Within HSE06 hybrid DFT, Nb on Hf's site next to Sr on Hf's site in monoclinic HfO2 [P21/c] (charge -2, spin 1/2, about C1 symmetry, nucleus: Nb with 7 O at 1.93 to 2.32 Å, part of the defect and with the most spin) is found to have a net spin within the atom's Voronoi cell of 0.757 electrons, a net s-electron spin within the atom's projector augmented-wave sphere of 0.005 electrons, an integrated p spin density inside the atomic PAW sphere of 0.006 electrons and a d-orbital spin population in the atom's PAW sphere of 0.738 electrons.